First-principles data

[r2SCAN] Ti4Si (P4/nmm, tetragonal): calculated band gap = 0.00 eV
[HSE06] SrCdHf2O6 (Pmc21, orthorhombic): calculated band gap = 4.56 eV
[r2SCAN+rVV10] ZrNbS3 (P1, triclinic): calculated band gap = 0.00 eV
[r2SCAN+U] Mg2WO5 (P-1), no spin: calculated band gap = 3.99 eV
[HSE06] AlO(NO3) (I-4, tetragonal): calculated band gap = 5.64 eV
[HSEsol] InMoO3 (R3c, rhombohedral): calculated band gap = 1.20 eV
[HSE06] PbAl2O4 (Ama2, orthorhombic): calculated band gap = 5.27 eV
[r2SCAN] LaMg2Pt (Cmcm), no spin: calculated band gap = 0.00 eV
[HSE06] alpha-B2O3 (P3121): calculated band gap = 8.51 eV; vs measured: band gap 9.0 eV (α, hexagonal)
[r2SCAN+U] CsCuF4 (I4/mcm, tetragonal): calculated band gap = 2.39 eV
[HSE06] MgNb2N4 (Fd-3m, cubic): calculated band gap = 0.86 eV
[HSE06] NiCO3·5H2O (P-1, triclinic): calculated band gap = 5.41 eV
[r2SCAN+rVV10] PdTa2O7 (P21/c, monoclinic): calculated band gap = 1.47 eV
[HSE06] BaCu2O3 (I41/amd): calculated band gap = 2.73 eV
[r2SCAN+rVV10] LiAgFe2Te4 (I-4, tetragonal): calculated band gap = 0.55 eV
[HSE06] SrY2F8 (C2/m, monoclinic): calculated band gap = 9.45 eV
[r2SCAN+U+rVV10] CrWF7 (P-1): calculated band gap = 1.61 eV
[HSE06] Ba2Mn3CuSb3Te (P4/nmm, tetragonal): calculated band gap = 0.82 eV
[r2SCAN] rock-salt RbI (Fm-3m): calculated band gap = 4.45 eV; vs measured: band gap 6.1 eV (rocksalt)
[r2SCAN] Sr2AlIrS5 (P21/c, monoclinic): calculated band gap = 1.81 eV
[r2SCANh] Cs2BiCu3S4 (P213, cubic): calculated band gap = 2.94 eV
[r2SCAN+U] Li2Mn(CO3)2(O2) (C2/c, monoclinic): calculated band gap = 1.20 eV
[r2SCAN] BaAu3GaS4 (Pbca, orthorhombic): calculated band gap = 2.81 eV
[r2SCAN] Ca2SnO4 (Cmmm, orthorhombic), no spin: calculated band gap = 3.21 eV; vs measured: Ca2SnO4 (Pbam): band gap 5.05 eV
[HSE06] Rb2K3Ag4TbCu4F32 (P4, tetragonal) (remark: 4f levels left out): calculated band gap = 3.66 eV
[r2SCAN+U] AlV2O4 (I41/amd, tetragonal): calculated band gap = 0.17 eV
[HSE06] Rb4Ge3SiTe6 (P21): calculated band gap = 2.06 eV
[r2SCAN+rVV10] LaHfSbO5 (P4/mmm, tetragonal): calculated band gap = 2.52 eV
[HSE06] NaCoH4 (Imma, orthorhombic): calculated band gap = 0.90 eV
[r2SCAN] Na3VO4 (P63mc, hexagonal): calculated band gap = 4.40 eV
[r2SCAN] W4Ge3 (P21/m, monoclinic): calculated band gap = 0.00 eV
[r2SCAN] Ca2Mn2C3 (C2/m, monoclinic): calculated band gap = 0.00 eV